Compound; Symmetry; Case; Theory; Remark; Result
4H-silicon carbide; -; Ge_Si-B_C, 4H polytype, charge -1, on the C site with 4 Si at 1.89 Å and the Si site with 4 C at 1.89 to 1.90 Å, atom: Ge with 1 B at 1.95 Å and 3 C at 1.97 to 1.98 Å, part of the defect; r²SCAN; -; ground-state q_Bader(Ge) 1.13 e
A-type lanthana; -; N_O-Ge_La, charge +2, on the O site with 4 La at 2.37 to 2.45 Å, atom: Ge with 3 O at 1.79 to 1.81 Å and 1 N at 1.86 Å, part of the defect; r²SCAN; -; ground-state q_Bader(Ge) 2.24 e
one Ge interstitial in organosilicate glass (SiCOH) with one CH3 per Si; -; charge 0, mean over cells; r²SCAN; the glass is a bond-switching model; "Bader charge on the germanium (Ge) atom before migration 1.25 e; initial-state total magnetic moment for migration 0.0 μB; Ge nearest-neighbor distance before migration 1.55 Å; E_strain of the glass (initial state of migration) 8.21 eV"
palladium silicide; P-62m; Ge_i center; r²SCAN; -; "QTAIM atomic charge q(Ge) 0.37 e; Ge site moment, m(Ge) 0 μB; relaxation volume 18.2 Å^3; minimum Ge-Pd distance 2.40 Å; minimum Ge-Si distance 2.82 Å"